DFT results

[B3LYP-D4/C-PCM with no outer waters] [TiO(H3SiO4)2(OH)2]²⁻ in aqueous solution, distorted square pyramidal, singlet, ligand bound by 2 O, protonated at O ×6; ligand, in any protonation state: silicate: distance from the titanium center to the ligand's closest coordinating oxygen = 2.010 angstrom, d_max(Ti–O_L) = 2.035 angstrom, Ti–O(oxo) bond distance = 1.688 angstrom, d_min(Ti–OH) = 1.945 angstrom, longest Ti–OH bond = 1.998 angstrom